Q: What does PBEsol give for TiCuAl3 (P3m1)?
A: The unit-cell edge length a is 4.160 Å, the unit-cell parameter c is 5.420 Å, the volumetric mass density is 3.932 g/cm^3, the average distance from each atom to its closest neighbor is 2.567 Å and the shortest nearest-neighbor distance is 2.421 Å.

Q: What does PBEsol give for the (010) surface of orthorhombic HfTa2Nb2C5 (Imm2) (4.5 Å film)?
A: The specific surface energy is 1.97 J m-2.